Computed values

| Compound | Space group | Case | Functional | Result | expt. |
|---|---|---|---|---|---|
| hcp Al | P6_3/mmc | (10-10) surface plane, 4.9 Å thick layer | revPBE+D3(BJ) | near-Fermi-level density of states (DOS, window half-width ≈ 0.2 eV) 0.464 states/eV per atom | - |
| Mg2AsH | P4/mmm | C_As center, sublattice concentration 1/8 | DFT (PBEsol) | near-Fermi-level density of states (DOS, window half-width ≈ 0.4 eV) 0.120 states/eV per atom | - |
| Hf2S | P6_3/mmc | (10-10) surface plane, 8.7 Å thick layer | DFT (PBEsol) | work function 3.95 eV | - |
| SiO2 | P6_322 | neutral Va_Si center, calculated in a cell of 36 atoms | HSE06@PBE | theoretical widest band gap in the vicinity of the Fermi level 4.335 eV; theoretical gap between the highest occupied and lowest unoccupied levels 0.913 eV; total spin moment per cell 4 μ_B; max. atomic spin moment ms 0.551 μ_B | undoped SiO2 (phase not stated): band gap 9.0 eV (indirect) |